tetragonal Ag3Ni2F7 in I4/mmm, tetragonal, at 16 GPa by r²SCAN => calculated E_gap 0.9 eV
orthorhombic In3Ga3PSb5 in Pmm2, orthorhombic, under biaxial strain of -3.6% in the (001) plane by LDA => calculated E_gap 0.0 eV
monoclinic AgNCO in P21/m, monoclinic, at 4.5 GPa by evGW@r²SCAN => calculated E_gap 5.7 eV
Co5Ir2 in C2/m by PBEsol+DMFT => calculated E_gap 0.0 eV
monoclinic C2Cl6Zn in P21/c, monoclinic, at 2 GPa by optPBE-vdW => calculated E_gap 3.3 eV
NiPtIn3 in P2/m, on the lattice of PtAuIn3 by PBEsol => calculated E_gap 0.0 eV
cooperite (platinum(II) sulfide), +1.5% biaxial strain in (001), no Poisson relaxation by HSE06@PBE => calculated E_gap 1.5 eV; vs experiment: unstrained PtS (P42/mmc): band gap 0.64 eV (thermal gap)
Cu4Cd2SnSiS2Se6 in Cm, +1% uniaxial strain along [001] by r²SCAN0 => calculated E_gap 2.1 eV
tetragonal MgPb2ZnS4 in I-4, tetragonal, at 4 GPa by mBEEF => calculated E_gap 1.6 eV
LiCa2RuO6 in I4/m by HSE06 => calculated E_gap 0.0 eV
rhombohedral Mn2Cl2BrI in R3m, rhombohedral by evGW0@r²SCAN => calculated E_gap 4.1 eV
cubic LiTaPtZn in F-43m, cubic by HSE12s => calculated E_gap 1.4 eV